{"formula": "interstitial H in amorphous InGaZnO4 of low density (4.75 g/cm³)", "case": "168-atom sample no. 4", "xc": "DD-PBE0", "remark": "a learned potential made the glass; the activation energy is too high, to judge by measurements", "long-range migration barrier from the deepest site (charge +1) [eV]": 1.63}
{"formula": "H_i defect in amorphous Ga-Zn oxide, cation ratio Ga:Zn = 5:1", "case": "mean over samples", "xc": "HSE06 (relaxed in HSE06)", "remark": "a learned potential made the glass; the activation energy is too high, to judge by measurements", "long-range migration barrier from the deepest site (charge +1) [eV]": 1.40}
{"formula": "an O vacancy in amorphous In-Ga-Zn oxide (In:Ga:Zn = 2:1:1)", "case": "171-atom sample no. 3", "xc": "DD-PBE0", "remark": "a learned potential made the glass; not checked against measurements", "long-range migration barrier from the deepest site (charge +2) [eV]": 1.33}
{"formula": "oxygen vacancy (V_O) in amorphous indium gallium zinc oxide with In:Ga:Zn = 1:4:1", "case": "independent structural model 1 with 174 atoms", "xc": "HISS", "remark": "a learned potential made the glass; not checked against measurements; corrected for the glass's own relaxation; a lower path may be missing", "long-range migration barrier from the deepest site (charge +2) [eV]": 2.42}
{"formula": "interstitial H in a non-crystalline In-Ga-Zn mixed oxide (In:Ga:Zn = 1:1:2 by moles of metal)", "case": "independent structural model 2 with 162 atoms", "xc": "DD-PBE0", "remark": "a learned potential made the glass; the activation energy is too high, to judge by measurements", "long-range migration barrier from the deepest site (charge +1) [eV]": 1.23}
{"formula": "interstitial H in a non-crystalline In-Ga-Zn mixed oxide (In:Ga:Zn = 1:3:6 by moles of metal)", "case": "independent structural model 3 with 154 atoms", "xc": "hybrid DFT (HSE06)", "remark": "a learned potential made the glass; the activation energy is too high, to judge by measurements", "long-range migration barrier from the deepest site (charge +1) [eV]": 1.27}
{"formula": "oxygen vacancy in amorphous indium–gallium oxide (In:Ga atomic ratio 1:1)", "case": "independent structural model 1 with 180 atoms", "xc": "HSE06 (relaxed in HSE06)", "remark": "a learned potential made the glass; not checked against measurements; the highest saddle's energy is only estimated", "long-range migration barrier from the deepest site (charge +2) [eV]": 1.45}
{"formula": "oxygen vacancy (V_O) in amorphous indium gallium zinc oxide with In:Ga:Zn = 3:1:1", "case": "independent structural model 1 with 168 atoms", "xc": "HISS", "remark": "a learned potential made the glass; not checked against measurements", "long-range migration barrier from the deepest site (charge +2) [eV]": 1.72}
{"formula": "oxygen vacancy (V_O) in amorphous indium gallium zinc oxide with In:Ga:Zn = 1:2:1", "case": "independent structural model 8 with 171 atoms", "xc": "DD-PBE0", "remark": "a learned potential made the glass; not checked against measurements; corrected for the glass's own relaxation", "long-range migration barrier from the deepest site (charge +2) [eV]": 1.37}
{"formula": "V_O in a-Ga₂O₃", "case": "independent structural model 8 with 180 atoms", "xc": "DD-PBE0", "remark": "a learned potential made the glass; not checked against measurements", "long-range migration barrier from the deepest site (charge +2) [eV]": 1.41}
{"formula": "an O vacancy in amorphous In-Ga oxide (In:Ga = 3:1)", "case": "180-atom sample no. 5", "xc": "HISS", "remark": "a learned potential made the glass; not checked against measurements; corrected for the glass's own relaxation", "long-range migration barrier from the deepest site (charge +2) [eV]": 1.97}
{"formula": "interstitial H in a non-crystalline In-Ga-Zn mixed oxide (In:Ga:Zn = 5:1:6 by moles of metal)", "case": "independent structural model 3 with 162 atoms", "xc": "DD-PBE0", "remark": "a learned potential made the glass; the activation energy is too high, to judge by measurements", "long-range migration barrier from the deepest site (charge +1) [eV]": 1.28}
{"formula": "interstitial H in amorphous In-Ga-Zn oxide (In:Ga:Zn = 2:3:1)", "case": "174-atom sample no. 7", "xc": "hybrid DFT (HSE06)", "remark": "a learned potential made the glass; the activation energy is too high, to judge by measurements", "long-range migration barrier from the deepest site (charge +1) [eV]": 1.44}
{"formula": "interstitial H in a non-crystalline In-Ga-Zn mixed oxide (In:Ga:Zn = 1:3:2 by moles of metal)", "case": "independent structural model 1 with 168 atoms", "xc": "HISS", "remark": "a learned potential made the glass; the activation energy is too high, to judge by measurements; the highest saddle's energy is only estimated", "long-range migration barrier from the deepest site (charge +1) [eV]": 1.54}